Calculated properties

Task: estimate the DFT (r2SCAN) result for interstitial S in TaC in Fm-3m (S takes a site of C and pushes that atom out, under 1 bar each of H2S and H2, if no compound forms) (remark: not checked against measurements; the small cell strains the interstitial, raising its energy).
Answer: log10 of the sulfur solubility (atoms per host atom) at 100 °C -98.9, log10 of the sulfur solubility (atoms per host atom) at 400 °C -55.7 and log10 of the sulfur solubility (atoms per host atom) at 800 °C -35.6

Q: What does RPBE on rescaled r2SCAN geometries give for the S<sub>i</sub> defect in tantalum nitride in No. 187 (kick-out configuration with S on the N site, in equilibrium with 1 bar H<sub>2</sub>S and 1 bar H<sub>2</sub>, provided no compound precipitates) (remark: not checked against measurements; the small cell strains the interstitial, raising its energy)?
A: The log10 of the sulfur solubility (atoms per host atom) at 100 °C is -94.2, the log10 of the sulfur solubility (atoms per host atom) at 400 °C is -53.4 and the log10 of the sulfur solubility (atoms per host atom) at 800 °C is -34.4.